Computed values

H-terminated Si(001)-(2×1) except at the reaction site, reaction SbH3(g) → SbH2* + H* (dissociative adsorption) at the two atoms of one dimer (bare Si and bare Si), slab model with a 2.36 nm² lateral cell by rev-vdW-DF2//r2SCAN+rVV10 (remark: r2SCAN+rVV10 missed its lab check on barriers) → activation barrier (from the adsorbed state) 0.33 eV, transition-state energy (relative to the separated reactants) -0.34 eV, reverse barrier 2.21 eV